First-principles data

At the optB88-vdW level, PtPdGe2 [Pmn21] shows a theoretical VBM–CBM gap of 0.00 eV.
At the PET-OMat-S (machine-learned potential) level, MoGeSi [Cmcm] shows a Debye temperature from elastic constants of 581.3 K.
According to PBE, GaSbAl2N2As2 [P3m1] (m/n superlattice, m = 2, n = 2) has a mean density of states in a window of roughly ±0.4 eV centred on E_F of 0.128 states/eV per atom.
According to SevenNet-l3i5 (machine-learned potential), TiRuPtCu [Pmmm] (remark: doubtful: it relaxed to a cell whose proportions differ from the given one's by over 8%) has a heat of formation of -0.49 eV/atom.